First-principles data

BEEF-vdW on rescaled rev-vdW-DF2 geometries run on subsurface interstitial F under the Al/Co-terminated CoAl(110) surface, the most weakly bound atom of an adsorbed layer of 10.3 F atoms/nm² (7 per cell), with the others left on the surface, most stable site 2.15 to 4.3 Å deep (remark: the same calculation in rev-vdW-DF2 missed its lab check on pure metals; reference state: magnetic, but relaxed without spin; reference state: metastable, as a structure with another adatom moved lies lower) finished: energy referenced to fluorine adsorbed on the surface = 4.03 eV
r²SCAN ΔSCF run on amorphous indium gallium zinc oxide with an atomic ratio of In:Ga:Zn = 5:1:3, Ga atom (neighbours O at 1.80, 1.85, 1.87 and 1.89 Å; nearest metal Ga at 3.25 Å; 2.45 Å from the defect) at interstitial H (charge +1; as a hydroxyl; nearest metals In at 2.5 Å, Ga at 2.5 Å, Zn at 2.9 Å, In at 2.9 Å and In at 3.1 Å) (remark: not checked against measurements; a learned potential made the glass; includes a lasting rearrangement of the glass; without the cell's charged background, about 0.2 eV higher per unit of positive charge) finished: ΔEB(Ga 2p) with respect to the pristine-film Ga average = 0.30 eV
optB86b-vdW on r²SCAN geometries run on IrSi in Pnma, orthorhombic, hafnium substitutional on iridium, chemical-potential range limited by precipitation of the pure elements or by vacancies forming spontaneously, without other compounds as competing phases (remark: not checked against measurements) finished: Hf impurity formation energy in the Ir-rich limit, referenced to bulk Hf = 0.20 eV, Hf impurity formation energy in the Si-rich limit, referenced to bulk Hf = -1.09 eV
r²SCAN+rVV10 run on MoF6 adsorption on clean Ia-3 In2O3(111), intact molecule, surface coverage 0.56 nm^-2 (remark: partly dissociated, with a bond stretched by over 18%; at best metastable, as a reacted form is lower in r2SCAN+rVV10; a bond of the surface opens) finished: total Bader charge summed over the adsorbate atoms, net of nuclear charge = -0.55 e, vacuum energy level shift on adsorption = 0.86 eV
ωB97X-D3(BJ) run on gas-phase ligand-exchange reaction SnH(CH3)3 + SiH4 → SnH2(CH3)2 + SiH3CH3 finished: r(Sn–C) of the reacting bond in the first reactant = 2.13 Å, BO_Mayer(Sn–C) of the reacting bond in reactant 1 = 1.03, Hirshfeld partial charge on the Sn atom of the first reactant = 0.47 e, length of the reacting Si–H bond in the second reactant = 1.48 Å, MBO(Si–H) for the reacting bond in the second reactant = 0.96, charge on the silicon centre in the second reactant by Hirshfeld partitioning = 0.29 e
r²SCAN+rVV10 run on La-doped monoclinic HfO2 (P21/c) with La on 12.5% of cation sites and charge-compensating vacancies on 3.12% of O sites, on a (001) polar-phase template at +2% epitaxial strain, in its own energetically favored orientation, one Hf28La4O62 quasirandom configuration (remark: not checked against measurements; the polar phase is strongly distorted) finished: total energy difference with respect to the Pca2_1 ferroelectric film = -28.4 meV per formula unit
HSE06 run on cubic ZnS, chlorine–silver defect pair (Cl(S)–Ag(Zn)), ground-state structure at each charge state q (remark: not checked against measurements) finished: (+/0) donor level above the valence band = 0.19 eV, pressure coefficient of the energy separation from the VBM up to the (+1/0) level = -8 meV/GPa, pressure coefficient of the (+1/0) transition level relative to the conduction band, as depth below the CBM = 71 meV/GPa
HSE06 run on GaN, oxygen–iron defect pair (O(N)–Fe(Ga)), charge +1, spin 5/2, about Cs symmetry, nucleus: O with 3 Ga at 2.02 to 2.04 Å and 1 Fe at 2.03 Å, part of the defect, 2.03 Å from the atom with the most spin finished: integrated p spin density inside the atomic PAW sphere = 0.075 electrons
PBEsol run on single cobalt adatom on Mo(110) whose surface layer is a quarter Au (remark: not checked against measurements; functionals disagree on its spin; the added element's arrangement is assumed) finished: lowest hopping diffusion barrier = 1.098 eV, exchange diffusion barrier with a surface atom = 0.654 eV
r²SCAN + one-dimensional multiphonon theory with HSE06 coupling run on GaAs, hydrogen–selenium defect pair (H(i)–Se(As)), N↑ − N↓ equivalent to 0 μB at q = +2 and 1 μB at q = +1, higher-lying local minimum at q = +1 (remark: one charge is never the lowest (negative U); the pair isn't bound at some charges; from an extrapolated curve; such values missed their lab check badly, and real capture can be far faster) finished: direct non-radiative multiphonon capture cross-section for electrons at 300 K, defect initially in charge state +2 = 2.7e-13 cm²
harmonic transition-state theory on optB88-vdW//rev-vdW-DF2 run on the reaction SiH3CH3* → SiH2CH3* + H* on Co/Si-terminated CoSi(100) precovered with 8.5 Cl per nm², 1.17 nm² cell (remark: the same calculation in rev-vdW-DF2 missed its lab check on clean surfaces' barriers; the surface itself rearranges) finished: lg(k_fwd/s⁻¹) at 200 °C = -1.9, lg(k_fwd/s⁻¹) at 300 °C = 0.2, lg(k_fwd/s⁻¹) at 400 °C = 1.7, decadic logarithm of the reactive sticking coefficient at 300 °C in the absence of blocking by the layer = -11.5
r²SCAN+rVV10 run on a free-standing (010) film of 6 cation layers cut from polar orthorhombic (Pca21) HfO2, polar axis c, 2×1 cell, bare, doped with 2 N for O and 1 O vacancy per 53 Å² cell, dopants in the outermost cation layer at the face with the higher vacuum level before doping (remark: not checked against measurements) finished: mean cation coordination number of N = 4, average N bond length = 2.145 Å, average Bader charge on the nitrogen atoms = -1.74 e, shortest distance from O vacancy to N = 1.93 Å, smallest nitrogen–nitrogen spacing = 5.43 Å, average bond vector change in regions remote from the dopants = 0.03 Å
ωB97M-V/SMD//B3LYP-D4 with 12 explicit outer waters run on Ge(C3H4O3)(OH)4²⁻ ion in water solution, octahedral, singlet, ligand bound by 1 alcohol O and 1 carboxyl O; ligand, in any protonation state: L-lactate finished: summed IAO partial charge of the outer waters = -0.71 e
r²SCAN on r²SCAN+rVV10 geometries run on bare Cu(111), surface Cu atom (bonded to H and 9 Cu, and to Si of the adsorbate; 0.1 Å above the adsorbate-free surface's top heavy atom; one of 2 alike) beside intact adsorbed SiH2(NHtBu)2, coverage 0.67 per nm² finished: Cu Bader charge (ground state) = -0.01 e, final-state Bader charge of Cu, including the core-hole charge = 0.50 e, range of initial-state Cu 2p3/2 core-level shifts among like atoms (max − min) = 0.05 eV
rev-vdW-DF2//r²SCAN+rVV10 run on (100) LiF, ligand transfer F* + SiBr(CH3)3 → Br* + SiF(CH3)3, which hands Br to a top Li atom (originally bonded to 5 F), in-plane supercell area: 1.18 nm2 (remark: r2SCAN+rVV10 missed its lab check on barriers; the product has a lower form) finished: overall barrier height with desorption, max(Ej − Ei) for state j after state i = 1.56 eV
PW6B95-D3(BJ)//ωB97X-D3(BJ) run on the gas-phase oxidative addition IrH(PF3)3 + CH3OH → IrH2(CH3O)(PF3)3 (remark: the same calculation in ωB97M-V missed its lab check on activation energies; the saddle lies below the product; strong spin-orbit coupling is left out) finished: ΔH‡(298 K) relative to separated reactants on the singlet surface = 99.7 kJ mol⁻¹